First-principles data

formula & space group & theory & remark & result \\
\hline
iron tin silicide (FeSnSi) & I4/mmm & AM05 & doubtful: it includes the strain energy of another functional's geometry & mixing energy relative to FeSi$_{2}$ and FeSn$_{2}$ in the P4/mmm structure 53.84 meV atom⁻¹ \\
iron tin silicide (Fe$_{2}$SnSi$_{3}$) & I4mm & DFT (PBEsol) & - & mixing energy relative to FeSi$_{2}$ and FeSn$_{2}$ in the P4/mmm structure 98.68 meV atom⁻¹; VRH Poisson's ratio 0.256; polycrystalline longitudinal sound velocity 6.704 km s⁻¹; transverse elastic wave velocity in the polycrystal 3.842 km s⁻¹; elastic Debye temperature θ$_{D}$ 530.5 K \\